Calculated properties

## triclinic SnPbGe₂Si₈ [P1]
TASK results
harmonic average of the effective mass of holes over crystal directions: 0.160 m_0